First-principles data

[r2SCAN+rVV10] Co_3 on Si(111) terminated with 1 ML CH3, counted as one CH3 per top Si atom, lowest-energy flat-lying configuration (remark: may include a change of the surface itself; an atom lies within the surface; the lowest form lies wholly beneath the top layer; the flat form isn't level): shortest distance to a surface Si atom = 2.23 angstrom, cluster net spin magnetic moment from Hirshfeld analysis = 2.8 μ_B, adhesion energy from a single-point free-cluster reference at the supported geometry (positive if bound) = 8.03 eV